Computed values

We ran r²SCAN ΔSCF on r²SCAN+rVV10 geometries on an N atom (bonded to 2 H and C, and to La of the surface; donating 2 H bonds to O) of intact adsorbed aniline on hexagonal La$_2$O$_3$(0001) hydroxylated to 10.0 OH groups/nm² (coverage 0.83 × 10¹⁴ cm⁻²) (remark: not checked against measurements; one of several forms of this termination; the surface is metastable, as it has a lower form; a bond of the surface opens) and found that its initial-state part of the N 1s shift (relative to N bonded to 2 H and C in gaseous aniline) is -0.44 eV.